Calculated properties

1. Co2AlGe2 (P-3m1, #164): r2SCAN min. mode Gruneisen parameter at Γ (wavenumbers over 50 cm⁻¹) 1.22, mode Grüneisen parameter of the highest-frequency zone-center phonon 1.92, frequency shift per unit pressure of the highest Gamma-point phonon 4.59 cm⁻¹ per GPa, maximum phonon frequency ω_max at the Gamma point (no NAC) 360 cm-1, dω/dP of the highest Raman-active mode 2.77 cm⁻¹ per GPa, bulk modulus K under hydrostatic loading 151 GPa
2. Co3Al2Ge2 (R-3m): r2SCAN min. mode Gruneisen parameter at Γ (wavenumbers over 50 cm⁻¹) 1.42, mode Grüneisen parameter of the highest-frequency zone-center phonon 1.74, frequency shift per unit pressure of the highest Gamma-point phonon 3.81 cm⁻¹ per GPa, maximum phonon frequency ω_max at the Gamma point (no NAC) 368 cm-1, dω/dP of the highest Raman-active mode 3.81 cm⁻¹ per GPa, bulk modulus K under hydrostatic loading 168 GPa